{"formula": "LaFeLu2O6", "sg": "Amm2", "xc": "GGA-PBE", "magnetic moment [Bohr magnetons per atom]": 0.50}